Simulation summary

Compound & Case & Method & Remark & Thermochemical threshold energy at 0 K [eV] \\
\hline
CdF⁺ formation from gas-phase CdF2 (e⁻ + CdF2 → CdF⁺ + F + 2e⁻) & - & ωB97M-V//ωB97X-D3(BJ) & not checked against measurements & 13.38 \\
the gas-phase dissociative electron attachment e⁻ + AlF3(C2H4) → AlF3⁻ + C2H4 & - & ωB97M-V//ωB97X-D3(BJ) & not checked against measurements & -0.12 \\
the gas-phase dissociative ionization e⁻ + nHexNH2 → CH3CH2CH2CH2CH2CHNH2⁺ + H + 2 e⁻ & parent molecule: hexylamine & r2SCAN-D4//ωB97X-D3(BJ) & - & 9.24 \\
the gas-phase dissociative ionization e⁻ + ZrCl3(OCH2CF3) → ZrCl3⁺ + OCH2CF3 + 2 e⁻ & - & r2SCAN-D4//ωB97X-D3(BJ) & not checked against measurements & 12.61 \\
electron-induced ion-pair dissociation of gaseous InCl2(AsH3) into AsH3⁺ and InCl2⁻ & - & ωB97M-V//ωB97X-D3(BJ) & not checked against measurements & 6.75 \\
gas-phase dissociative ionization e⁻ + Mo(O)Et → MoEt⁺ (rearranged) + O + 2 e⁻ & - & PBE0-D3(BJ)//ωB97X-D3(BJ) & not checked against measurements & 12.51 \\
the gas-phase dissociative electron attachment e⁻ + MnI(CO) → Mn(CO)⁻ + I & - & B2GP-PLYP-D3(BJ)//ωB97X-D3(BJ) & not checked against measurements; spin-contaminated & 2.48 \\
gas-phase dissociative electron attachment e⁻ + Mo(tBu)F5 → Mo(tBu)F4 + F⁻ & - & B2GP-PLYP-D3(BJ)//ωB97X-D3(BJ) & not checked against measurements & -0.03 \\
the gas-phase ion-pair formation e⁻ + SnH2I2 → SnH2I⁺ + I⁻ + e⁻ & - & ωB97M-V//ωB97X-D3(BJ) & not checked against measurements & 7.19 \\
COCl2⁺ formation from gas-phase CCl3O (e⁻ + CCl3O → COCl2⁺ + Cl + 2e⁻) & parent molecule: trichloromethoxy radical & B2GP-PLYP-D3(BJ)//ωB97X-D3(BJ) & not checked against measurements & 10.69 \\
dissociative electron attachment to gas-phase SeCl(NCO) forming NCO⁻ and SeCl & - & r2SCAN-D4//ωB97X-D3(BJ) & not checked against measurements & -0.95 \\
Br-loss channel forming AsO2⁻ in DEA to gaseous AsO2Br & - & PBE0-D3(BJ)//ωB97X-D3(BJ) & not checked against measurements & -1.26 \\
gas-phase dissociative electron attachment e⁻ + ZnMe2(thf) → ZnMe(thf) + CH3⁻ & thf: tetrahydrofuran & B2GP-PLYP-D3(BJ)//ωB97X-D3(BJ) & not checked against measurements & 3.18 \\
gas-phase ion-pair formation e⁻ + AgCp → Ag⁺ + Cp⁻ + e⁻ & - & CCSD(T)//ωB97X-D3(BJ) & not checked against measurements & 7.32 \\
RuF3⁺ formation from gas-phase RuHF3 (e⁻ + RuHF3 → RuF3⁺ + H + 2e⁻) & - & CCSD(T)//ωB97X-D3(BJ) & not checked against measurements; a ground state's spin is unsure & 13.01 \\
dissociative electron capture by gaseous CrOCl to give CrO + Cl⁻ & - & r2SCAN-D4//ωB97X-D3(BJ) & not checked against measurements & 0.83 \\